formula; symmetry; case; method; strain along the (001) plane normal [%]
YInN2; P4/mmm; +2% (001) biaxial strain; PBEsol; -1.260